Relaxed structures from a DFT study of As on B's site next to interstitial H in BAs (F-43m)

They can include metastable forms, forms that only their symmetry keeps from distorting, and reference structures, such as a clean host or a free molecule. Many lattices were held, and may come from another functional. Learned potentials proposed many of the starting structures, and made any amorphous part.

A supercell with the defect (33 As, 31 B and 1 H atoms, charge -1), relaxed in r2SCAN:
65
Lattice="0 9.569 0 -9.569 0 0 0 0 9.569" pbc="T T T"
B -0.006 4.779 0.007
B -7.186 7.167 0.009
B -4.786 9.567 0.005
As -8.374 1.156 1.169
As -3.584 1.2 1.2
As -5.954 3.586 1.163
As -1.203 3.581 1.21
As -8.386 5.967 1.218
As -3.628 5.979 1.169
As -5.992 8.362 1.205
As -1.198 8.4 1.163
B -2.389 0.005 2.392
B -9.552 2.335 2.353
B -4.78 2.395 2.392
B -7.12 4.777 2.35
B -2.449 4.801 2.353
B -4.795 7.175 2.395
B -0.007 7.233 2.35
B -7.178 9.559 2.395
As -8.082 3.299 3.38
As -1.486 6.272 3.38
As -5.95 1.161 3.595
As -1.197 1.19 3.593
As -3.594 3.588 3.593
H -1.026 3.758 3.569
As -5.992 5.975 3.599
As -8.378 8.361 3.599
As -3.623 8.403 3.595
As -0.123 4.661 4.508
B -7.097 2.321 4.803
B -2.432 2.352 4.795
B -4.79 4.782 4.79
B -7.171 7.182 4.798
B -2.463 7.256 4.803
B -4.786 9.567 4.782
B -0.002 9.563 4.79
As -8.367 1.187 5.987
As -3.611 1.173 5.987
As -5.985 3.582 6
As -3.598 5.986 5.987
As -5.982 8.372 5.973
As -1.202 8.369 6
As -1.339 3.445 6.148
As -8.288 6.065 6.12
B -2.394 0.005 7.183
B -9.552 2.37 7.212
B -4.779 2.39 7.183
B -7.157 4.795 7.214
B -2.414 4.801 7.212
B -9.558 7.196 7.214
B -4.795 7.176 7.177
B -7.177 9.559 7.177
As -5.983 1.19 8.373
As -1.197 1.184 8.384
As -8.369 3.587 8.385
As -3.601 3.587 8.384
As -5.978 5.971 8.386
As -1.198 5.984 8.385
As -8.382 8.376 8.386
As -3.594 8.37 8.373
B -9.559 0.002 9.547
B -4.782 4.794 9.547
B -7.175 2.386 9.565
B -2.388 2.396 9.561
B -2.398 7.179 9.565

A supercell with the defect (33 As, 31 B and 1 H atoms, charge -1), relaxed in HSE06:
65
Lattice="0 9.569 0 -9.569 0 0 0 0 9.569" pbc="T T T"
B -0.005 4.779 0.006
B -7.186 7.167 0.011
B -4.786 9.567 0.006
As -8.375 1.155 1.169
As -3.585 1.2 1.201
As -5.954 3.586 1.164
As -1.203 3.581 1.209
As -8.387 5.966 1.22
As -3.629 5.979 1.169
As -5.992 8.361 1.207
As -1.198 8.399 1.164
B -2.389 0.004 2.392
B -9.554 2.333 2.351
B -4.781 2.395 2.393
B -7.122 4.776 2.352
B -2.451 4.8 2.351
B -4.795 7.175 2.397
B -0.008 7.232 2.352
B -7.179 9.559 2.397
As -8.079 3.289 3.376
As -1.495 6.274 3.376
As -5.95 1.161 3.595
As -1.196 1.19 3.594
As -3.594 3.588 3.594
H -1.033 3.753 3.562
As -5.993 5.975 3.601
As -8.378 8.36 3.601
As -3.623 8.403 3.595
As -0.118 4.666 4.494
B -7.096 2.319 4.806
B -2.429 2.356 4.793
B -4.79 4.783 4.79
B -7.171 7.183 4.8
B -2.466 7.257 4.806
B -4.785 9.568 4.782
B -0.002 9.563 4.79
As -8.367 1.186 5.988
As -3.61 1.175 5.985
As -5.984 3.583 6
As -3.599 5.986 5.988
As -5.981 8.373 5.973
As -1.202 8.37 6
As -1.331 3.453 6.139
As -8.289 6.065 6.123
B -2.394 0.006 7.182
B -9.551 2.372 7.21
B -4.779 2.39 7.182
B -7.155 4.795 7.216
B -2.412 4.802 7.21
B -9.559 7.198 7.216
B -4.795 7.177 7.178
B -7.176 9.559 7.178
As -5.983 1.19 8.374
As -1.196 1.185 8.384
As -8.369 3.587 8.385
As -3.6 3.588 8.384
As -5.978 5.972 8.387
As -1.197 5.985 8.385
As -8.382 8.375 8.387
As -3.594 8.371 8.374
B -9.56 0.002 9.546
B -4.782 4.793 9.546
B -7.174 2.386 9.566
B -2.388 2.396 9.562
B -2.399 7.179 9.566

A supercell with the defect (33 As, 31 B and 1 H atoms, charge -1), relaxed in PBEsol:
65
Lattice="0 9.569 0 -9.569 0 0 0 0 9.569" pbc="T T T"
B -0.006 4.779 0.006
B -7.186 7.168 0.009
B -4.785 9.568 0.006
As -8.376 1.158 1.172
As -3.584 1.2 1.201
As -5.954 3.586 1.163
As -1.205 3.58 1.207
As -8.386 5.967 1.217
As -3.626 5.977 1.172
As -5.991 8.362 1.206
As -1.198 8.399 1.163
B -7.12 4.783 2.35
B -0.001 7.234 2.35
B -2.388 0.004 2.392
B -9.562 2.342 2.357
B -4.78 2.397 2.392
B -2.442 4.792 2.357
B -4.791 7.176 2.396
B -7.178 9.562 2.396
As -8.076 3.296 3.375
As -1.489 6.277 3.375
H -1.045 3.739 3.542
As -5.949 1.162 3.595
As -1.197 1.19 3.594
As -3.595 3.587 3.594
As -5.99 5.977 3.599
As -8.377 8.364 3.599
As -3.622 8.404 3.594
As -0.117 4.667 4.512
B -7.096 2.322 4.808
B -2.431 2.354 4.789
B -4.79 4.783 4.79
B -7.171 7.183 4.794
B -2.463 7.257 4.808
B -4.786 9.568 4.783
B -0.001 9.564 4.79
As -8.367 1.186 5.988
As -3.61 1.174 5.987
As -5.983 3.582 6.001
As -3.598 5.986 5.988
As -5.982 8.371 5.974
As -1.202 8.37 6.001
As -8.29 6.063 6.117
As -1.345 3.439 6.154
B -2.395 0.006 7.184
B -9.55 2.369 7.213
B -4.779 2.39 7.184
B -7.157 4.792 7.214
B -2.415 4.804 7.213
B -9.561 7.197 7.214
B -4.794 7.177 7.178
B -7.176 9.559 7.178
As -5.983 1.191 8.374
As -1.198 1.183 8.384
As -8.369 3.586 8.386
As -3.601 3.586 8.384
As -5.978 5.973 8.386
As -1.198 5.984 8.386
As -8.38 8.375 8.386
As -3.594 8.37 8.374
B -9.559 0.003 9.546
B -4.781 4.795 9.546
B -7.176 2.386 9.566
B -2.389 2.395 9.558
B -2.398 7.178 9.566

A supercell with the defect (33 As, 31 B and 1 H atoms, charge -1), relaxed in RPBE:
65
Lattice="0 9.569 0 -9.569 0 0 0 0 9.569" pbc="T T T"
B -0.006 4.779 0.007
B -7.186 7.168 0.009
B -4.786 9.568 0.007
As -8.375 1.157 1.171
As -3.584 1.2 1.201
As -5.954 3.586 1.163
As -1.205 3.58 1.208
As -8.385 5.968 1.217
As -3.627 5.979 1.171
As -5.991 8.362 1.206
As -1.198 8.4 1.163
B -7.119 4.785 2.349
B 0 7.235 2.349
B -2.388 0.004 2.392
B -9.562 2.34 2.354
B -4.781 2.396 2.392
B -2.445 4.791 2.355
B -4.792 7.175 2.396
B -7.178 9.561 2.396
As -8.074 3.294 3.369
As -1.491 6.28 3.369
As -5.95 1.163 3.594
As -1.198 1.19 3.594
As -3.594 3.587 3.594
H -1.042 3.742 3.551
As -5.99 5.977 3.6
As -8.376 8.363 3.6
As -3.622 8.403 3.594
As -0.117 4.667 4.507
B -7.097 2.322 4.81
B -2.431 2.353 4.791
B -4.79 4.783 4.79
B -7.171 7.183 4.796
B -2.462 7.256 4.81
B -4.786 9.567 4.783
B -0.002 9.564 4.79
As -8.368 1.187 5.989
As -3.611 1.173 5.988
As -5.984 3.583 6.002
As -3.598 5.985 5.989
As -5.982 8.372 5.974
As -1.201 8.37 6.002
As -8.291 6.062 6.117
As -1.343 3.441 6.153
B -2.395 0.005 7.184
B -9.55 2.369 7.214
B -4.779 2.39 7.184
B -7.157 4.792 7.215
B -2.415 4.803 7.214
B -9.561 7.197 7.215
B -4.794 7.177 7.178
B -7.176 9.559 7.178
As -5.984 1.19 8.374
As -1.198 1.183 8.384
As -8.369 3.587 8.386
As -3.601 3.586 8.384
As -5.978 5.974 8.385
As -1.198 5.984 8.386
As -8.38 8.375 8.385
As -3.594 8.37 8.374
B -9.559 0.003 9.545
B -4.782 4.794 9.545
B -7.175 2.386 9.566
B -2.389 2.395 9.559
B -2.398 7.178 9.566
